Calculated properties

FeCoNi4 [Pmmm] by DFT (r2SCAN) → crystal density 9.01 g/cm³, formation energy with respect to competing phases 45 meV per atom, cohesion energy 4.72 eV/atom, D(EF) 0.70 per eV per atom
Au2O3Se3S [C2/m] by r²SCAN+rVV10 → average volume per atom 19.0 Å3/atom
Rb2PbAc6SnTe6 [Fm-3m] by r²SCAN+rVV10 → total magnetic moment per atom 0.00 μB per atom
Zn2WO4 [P4_122] by r²SCAN+U → computed smallest direct band-gap energy Eg,dir 1.95 eV